Computed values

Calculations on monolayer PtSSe on monolayer HfS₂, Se-Pt-S from the bottom, in AbC BcA stacking (site order bottom to top, uppercase = anion, coherently strained layers) with rev-vdW-DF2 (remark: not checked against measurements; sensitive to the choice of valence shells) yield an energy relative to AbC AbC stacking of 17.62 meV per unit cell and an interlayer spacing between the facing atomic planes of 3.098 Å. Calculations on monolayer ZrSSe on monolayer ZrSe₂, Se-Zr-S from the bottom, in AbC BcA stacking (site order bottom to top, uppercase = anion, coherently strained layers) with HSE06-D3(BJ) on r²SCAN+rVV10 geometries (remark: not checked against measurements; sensitive to the layer spacing, which this method didn't relax) yield an energy relative to AbC AbC stacking of 46.17 meV per unit cell. With rev-vdW-DF2, we obtain for monolayer HfSSe on monolayer SnS₂, S-Hf-Se from the bottom, in AbC BcA stacking (site order bottom to top, uppercase = anion, coherently strained layers) (remark: not checked against measurements; sensitive to the choice of valence shells) an energy relative to AbC AbC stacking of 17.69 meV per unit cell and an interlayer spacing between the facing atomic planes of 3.049 Å. With r²SCAN+rVV10, we obtain for a parallel bilayer of MgCl2 on PtSe2 midway between AbC AbC and AbC BcA stacking (sites lettered from the bottom, anions in capitals, strained to a common lattice) (remark: not checked against measurements) an energy relative to AbC AbC stacking of 9.75 meV per unit cell, an interlayer spacing between the facing atomic planes of 3.325 Å and an electrostatic potential step (vacuum above minus below) of 145.3 mV.